Computed values

We ran r2SCAN on Sr$_{4}$TaP [#216] and found that its largest atomic moment is 0.52 μB, its magnetisation is 0.03 T, its size of the spin polarisation at Fermi level is 11 % and its lead of parallel spins over the best other order is 17 meV per magnetic atom.

We ran r2SCAN on Cd3IrO6 [R-3c] and found that its net magnetic moment is 0.00 μB/atom.

We ran r2SCAN on Cu$_{5}$NbO$_{4}$ [#2] and found that its formation energy is -1.18 eV/atom.

When Nd$_{2}$Pd$_{3}$Sb$_{4}$ [#11] is calculated with r²SCAN+rVV10, the formation energy is -0.91 eV/atom.

When the (110) surface of Ag2CuAsS4 [I-42m] is calculated with r2SCAN, the surface energy is 0.31 J/m2.

We ran PBEsol on Co$_{5}$Cu$_{3}$Be$_{8}$ [#221] and found that its volume is 8.7 Å³/atom.

We ran r2SCAN on AlNbO$_{3}$ [#187] and found that its density is 5.47 g/cm³, its energy above competing phases is 19 meV/atom and its cohesive energy is 6.64 eV/atom.

When AgNOF$_{4}$ [#14] is calculated with HSE06, the volume is 15.2 Å³/atom.

We ran r2SCAN on a (11$\bar{2}$1)-oriented BaMgO$_{2}$ surface [#152] and found that its surface energy is 1.09 J/m2.

When inverse spinel cobalt ferrite [#74] is calculated with derived from the RPA on the spins' coupling (on r²SCAN+U's orbitals), the absolute difference in energy between parallel spins and the best other order by the RPA is 204 meV per magnetic atom.

We ran r²SCAN+rVV10 on Ir$_{2}$MoO$_{7}$ [#36] and found that its density is 8.83 g/cm³, its energy above competing phases is 94 meV/atom, its cohesive energy is 5.45 eV/atom and its states at Fermi level is 0.30 per eV per atom.

When Fe6Ta4O19 [P-31m] is calculated with r2SCAN, the calculated band gap is 1.70 eV.

We ran r2SCAN on ScIrB$_{2}$ [#62] (no spin) and found that its formation energy is -0.88 eV/atom.

We ran r²SCAN+rVV10 on NaInSe$_{2}$ [#166] and found that its density is 5.19 g/cm³, its energy above competing phases is -63 meV/atom and its cohesive energy is 3.31 eV/atom.

When ordered Ga$_{0.5}$Al$_{0.5}$I$_{2}$ [#14] is calculated with HSE06, the calculated band gap is 3.83 eV.

We ran r2SCAN on AuSnO$_{3}$ [#65] and found that its shear modulus is 56 GPa and its Young's modulus is 152 GPa.